{"compound": "LiYAl₄", "space_group": "#164", "method": "r²SCAN", "E_f [eV atom⁻¹]": -0.3}
{"compound": "FeCoSn₂Si₂", "space_group": "#5", "method": "PET-OMat-S (machine-learned potential)", "E_f [eV atom⁻¹]": 0.0}
{"compound": "Zr2V2CN3", "space_group": "Cmmm", "method": "r²SCAN", "remark": "doubtful: two programs disagree under PBEsol", "E_f [eV atom⁻¹]": -1.3}
{"compound": "AuCu₄Ag", "space_group": "#216", "method": "PBEsol", "E_f [eV atom⁻¹]": 0.0}